Computed values

With r2SCAN meta-GGA, we obtain for LaYS3 (Pnma) an Y–S nearest-neighbor distance of 2.76 Å and a La–S nearest-neighbor distance of 2.87 Å.
Calculations on SrSn₃S₄ (Pm) with r2SCAN+rVV10 yield a Sn–S nearest-neighbor distance of 2.54 Å and a Sr–S nearest-neighbor distance of 2.99 Å.
With r2SCAN meta-GGA, we obtain for SrCuGe (P-6m2) a Cu–Ge nearest-neighbor distance of 2.41 Å and a Sr–Cu nearest-neighbor distance of 3.34 Å.
With r2SCAN meta-GGA, we obtain for YCu (Pm3̄m) an Y–Cu nearest-neighbor distance of 3.00 Å.